First-principles data

Crystal & Symmetry & Case & Method & Remark & Result \\
\hline
cubic BAs & F-43m, No. 216 & La–vacancy pair moving on the B sublattice, path: the lowest for long-range travel, charge -3 & PBEsol & not checked against measurements & migration barrier E$_{m}$ 2.66 eV; volume of migration, defined as +∂E$_{m}$/∂p -1.7 Å³; biaxial strain sensitivity of the activation energy for migration, (001) plane, tension positive, signed minimum over orientations -14 meV/%; maximum ∂E$_{m}$/∂ε$_{biax}$ over orientations, (001) plane, tensile strain positive 76 meV/%; (∂E$_{m}$/∂ε)_min over orientations, uniaxial stress along [110], tension positive -32 meV/%; maximum strain derivative of the migration barrier over orientations, uniaxial stress along [110] (tensile strain positive) 52 meV/% \\
Ni at the Ru(0001)/TiN(001) coincidence interface & - & solute coverage 1 atom per 1.01 nm², 16:11 coincidence cell, 4.3° rotation, TiN strained 3.1% and -0.2% & PBEsol & not checked against measurements; an idealized interface, with no sites tried inside the TiN & E$_{seg}$,min (from a bulk Ru substitutional site, negative if bound) -1.26 eV \\
GaAlSb2 & P-4m2 & K on Ga's site, an ordered alloy & HSE06 & spin-orbit coupling matters here, and is left out; a charge may not be stable & ε(0/-) − E$_{v}$ 0.53 eV; E$_{c}$ − ε(0/-) 0.56 eV; ε(-/2-) − E$_{v}$ 0.54 eV; E$_{c}$ − ε(-/2-) 0.55 eV \\
the reaction AlH(N(CH3)3)* → AlH* + N(CH3)3* on Al/Cu-terminated θ-CuAl2(101) & - & - & harmonic transition-state theory on optB88-vdW//rev-vdW-DF2 & the same calculation in rev-vdW-DF2 missed its lab check on barriers & log10 of the rate constant of the forward reaction in s⁻¹ at 200 °C 6.2; log10 of the rate constant of the forward reaction in s⁻¹ at 300 °C 7.5; log10 of the rate constant of the forward reaction in s⁻¹ at 400 °C 8.4; log10 k$_{b}$ (s⁻¹ per site, unit coverages) at 300 °C 8.5 \\
Aurivillius-phase SrBi$_{2}$Ta$_{2}$O$_{9}$ & Cmc2$_{1}$, No. 36 & Er replacing Sr, best-case growth conditions for incorporation, μ_Er = -6.69 eV and μ_Sr = -5.08 eV with the elemental standard states as zero & r2SCAN with HSE06 band edges + a hydrogenic model with r2SCAN's band mass & the guest's 4f shell is frozen; not checked against measurements & defect formation energy of the 0 charge state for E$_{F}$ at the valence band edge 1.53 eV \\
HfZrO4 & Cmmm & interstitial Mn & DD-RSH-CAM & a lower state may be missing; less sure for a partly filled d or f shell; this method missed its lab check & ε(4+/3+) − E$_{v}$ 1.37 eV; E$_{c}$ − ε(4+/3+) 5.15 eV; ε(3+/2+) − E$_{v}$ 3.04 eV; E$_{c}$ − ε(3+/2+) 3.49 eV; ε(2+/+) − E$_{v}$ 5.38 eV; E$_{c}$ − ε(2+/+) 1.14 eV \\
zinc-blende ZnSe & F-43m & Li on Zn's site next to Li on Zn's site, charge 0, Cs symmetry, local vibrational mode: the highest of 4 & PBEsol at r2SCAN's lattice & - & harmonic wavenumber for a supercell of 64 lattice sites with single-k-point sampling 483 cm^-1 \\
amorphous SiO$_{2}$ terminated with free OH groups at 1.4 per nm² & - & etch step (*O)3Si(OH) + HF(g) + HF(g) → (*O)3SiF + HF(g) + H2O(g) (HF replacing OH, with a second HF as the proton's relay), reacting Si initially has O nearest neighbors at 1.62, 1.63, 1.65 and 1.66 Å and loses its bond to the one at 1.62 Å, 1.45 nm² cell & RPBE//r2SCAN+rVV10 & r2SCAN+rVV10 missed its lab check on barriers; a higher saddle may lie on the way; one patch of a glass that a learned potential made; one site of one small amorphous model; the barrier may be largely the molecule's release from another site; the surface is metastable, as it has a lower form & activation energy E$_{a}$ with respect to the adsorbed reactant state 0.99 eV; barrier height relative to the separated reactants 0.33 eV; energy barrier for the back reaction from the adsorbed product complex 0.82 eV \\
short-circuited W(110)/Hf$_{0.5}$Zr$_{0.5}$O$_{2}$(001)/W(110) capacitor with a polar Pca2_1 film & - & 8 cation planes thick, ordered alloy, bcc W strained to fit the film, abrupt single-domain model, polarization counted from cubic fluorite, with V in place of all the outermost cations and 1/2 O added for each outermost cation at its top interface, polarized toward the top interface & RPBE on r2SCAN+rVV10 geometries & the same calculation in HSE06 missed its lab check; sensitive to spin & electron injection barrier at the electrode from which the polarization points away 1.42 eV; φ$_{Bn}$ at the interface where P points from the film into the electrode 2.28 eV; depth of the valence-band maximum below the electrode Fermi level (P away from the interface) 2.76 eV; hole Schottky barrier height with polarization pointing toward the interface 1.89 eV \\
a-InGaZnO$_{4}$ cooled at a rate of 270 × 10¹² K/s & - & O atom (of a hydroxyl; neighbours In at 2.15 Å (which has 5 O), In at 2.19 Å (6 O); H at 0.972 Å; 0.97 Å from the defect) at interstitial H (charge +1; as a hydroxyl; nearest metals Zn at 2.6 Å, In at 2.6 Å, In at 2.7 Å, Ga at 3.4 Å and Ga at 3.4 Å), 1 eV smearing, energy calibration from the experimental ZnO peak position & LAK with a full core hole on r2SCAN geometries & not checked against measurements; a learned potential made the glass & O K-edge absorption cross section at the 1st of 3 peaks 1.50 Mb; oxygen K-edge photoabsorption cross section at peak 2 of 3 0.86 Mb; oxygen K-edge X-ray absorption cross section at peak 3 of 3 0.60 Mb \\
wurtzite-type AlN with gallium substituted on 8.33% and gadolinium on 8.33% of the cation sites & - & zero stress, single Al$_{40}$Ga$_{4}$Gd$_{4}$N$_{48}$ SQS, lowest-energy unconstrained switching path found, 48 f.u. reversed & PBEsol & not checked against measurements & polarization switching barrier 76.7 meV per formula unit \\
alpha-Al2O3 & R-3c & C on Al's site next to La on Al's site, charge 0, spin 1/2, about C1 symmetry, nucleus: Al with 6 O at 1.76 to 2.05 Å, 2.44 Å from the atom with the most spin & HSE06 & - & e²qQ/h of ²⁷Al -8.32 MHz; EFG asymmetry parameter η 0.17; spin density integrated over the atom's Voronoi cell 0.004 electrons; N$_{s}$↑ − N$_{s}$↓ in the atom's PAW sphere 0.001 electrons; p contribution to the site's PAW-sphere spin magnetisation 0.001 electrons \\